Simulation summary

crystal & case & theory & remark & thermodynamically stable charge state across the entire band gap of Si [e] \\
\hline
interstitial oxygen near the interface between Si$_{4}$O$_{5}$N$_{2}$ and Si(001) & 1.4 Å into the Si from interface 1, bonded to 2 Si at charge 0 & DFT-HSE06 & one site in one model; shallow levels aren't counted; the defect moves or rebonds away from this site & 0.00 \\
Si on Hf's site near the interface of HfO2/SiO2 on Si(001) & 1.9 Å into the amorphous HfO2 from interface 3, the second interface of SiO2 with HfO2, at a site bonded to 6 O & TASK & one site in one model; shallow levels aren't counted & 0.00 \\
Hf on Si's site near the interface of Hf0.5Zr0.5O2/SiO2 on Si(001) & in Hf$_{0.5}$Zr$_{0.5}$O$_{2}$ (amorphous), distance 0.1 Å to the first SiO$_{2}$–Hf$_{0.5}$Zr$_{0.5}$O$_{2}$ boundary, interface 2, site with 4-fold oxygen coordination & TASK & one site in one model; shallow levels aren't counted & 0.00 \\
O vacancy with added 2 F near the interface of SiO2 on Si(001) (model 2) & z = 1.4 Å into amorphous SiO$_{2}$, with z = 0 at interface 1 & DFT-r2SCAN & one site in one model; shallow levels aren't counted & 0.00 \\